Formula, Symmetry, Case, Theory, Remark, Solute-vacancy binding energy (positive if they attract) [eV]
TiSi₂ (titanium disilicide), "Cmcm, no. 63", "Ge diffusing by the vacancy mechanism, on the Si site, paired with a V_Si, axes a < c < b", DFT (r2SCAN), not checked against measurements, 0.25
NbSi2, P6222, "Be migration by the vacancy mechanism, on Si's site, paired with a vacancy of Si", optB86b-vdW on r2SCAN geometries, not checked against measurements, -0.08